Calculated properties

ilmenite-type CaSnO₃, temperature: 300 K; DFT (r2SCAN); median mean free path (MFP) of heat-conducting phonons: 73 nm; median velocity of the phonons responsible for heat conduction: 3.3 km/s; median phonon scattering time for heat-carrying modes: 19 ps
CuAl3Se5 (P1); DFT (r2SCAN); highest polar longitudinal optical phonon frequency: 424 cm^-1
V₂O₃(OH)₂ (No. 12); r²SCAN+U+rVV10; V a-axis RMS displacement at 298 K: 0.100 Å; u_rms(V) along b at 298 K: 0.074 Å; V c-axis RMS displacement at 298 K: 0.092 Å; O a-axis RMS displacement at 298 K: 0.099 Å; u_rms(O) along b at 298 K: 0.084 Å; O c-axis RMS displacement at 298 K: 0.096 Å
CaO₂ (No. 15), temperature: 300 K; DFT (r2SCAN); wavenumber below which vibrational modes carry 50% of the heat current: 128 cm^-1; wavenumber below which vibrational modes carry 90% of the heat current: 257 cm^-1
KLaTe2 (R-3m), at 300 K; r²SCAN+rVV10; median speed of heat-carrying phonons along the lowest-κ direction: 0.81 km/s; median lifetime of heat-carrying phonons along the direction of lowest thermal conductivity: 14 ps
HfS2 (R-3m), holes; HSE06 with spin–orbit coupling; absolute Seebeck coefficient S(T = 600 K) at doping level N = 1e+18 cm⁻³: 678 μV K⁻¹; absolute Seebeck coefficient S(T = 600 K) at doping level N = 1e+19 cm⁻³: 480 μV K⁻¹; absolute Seebeck coefficient S(T = 600 K) at doping level N = 1e+20 cm⁻³: 282 μV K⁻¹; absolute Seebeck coefficient S(T = 600 K) at doping level N = 1e+21 cm⁻³: 102 μV K⁻¹
BaCr(AsO₄)₂ (No. 12), temperature: 600 K; r²SCAN+U; lattice thermal conductivity (κl) along [100]: 1.5 W/m-K; LTC along the b-axis: 2.1 W/m-K; lattice thermal conductivity along the c axis: 1.0 W/m-K
NiCo₃O₈ (No. 166); r²SCAN+U+rVV10; specific heat at constant volume at 298 K: 0.544 J/(g K)
Cd₂TeS (No. 115); r²SCAN with spin–orbit coupling (remark: The undoped crystal's own electrons and holes change the coefficient by 10 μV/K or more up to 10¹⁸ per cm³ at 900 K, and the second set's often at heavier doping and lower temperature too. Those values hang on the gap, and on giving electrons and holes the same relaxation time. r2SCAN usually makes a gap too narrow. HSE06 gives these bands a gap of 1.15 eV); relaxation-time-normalized electrical conductivity of the undoped crystal parallel to the a axis at 600 K: 0.0015 ×10¹⁸ per Ω m s; relaxation-time-normalized electrical conductivity of the undoped crystal parallel to the a axis at 900 K: 0.037 ×10¹⁸ per Ω m s; intrinsic c-axis conductivity per unit relaxation time (σc/τ) at T = 600 K: 0.0014 ×10¹⁸ per Ω m s; intrinsic c-axis conductivity per unit relaxation time (σc/τ) at T = 900 K: 0.036 ×10¹⁸ per Ω m s
CuN₃ (No. 141); r²SCAN+rVV10 (remark: has imaginary modes; without LO-TO splitting); highest phonon wavenumber at q = 0 (without LO–TO splitting): 2139 cm^-1
Y₂CF₂ (No. 164); DFT (r2SCAN); Y-projected mean phonon frequency: 175 cm^-1; C-projected mean phonon frequency: 453 cm^-1; F-projected mean phonon frequency: 277 cm^-1
Ba₂TbSbO₆ (No. 225), electron transport; hybrid DFT (HSE06); maximum PF/τ at 300 K: 6.1 ×10¹⁰ W/(m K² s); maximum PF/τ at 600 K: 23 ×10¹⁰ W/(m K² s); maximum PF/τ at 900 K: 45 ×10¹⁰ W/(m K² s)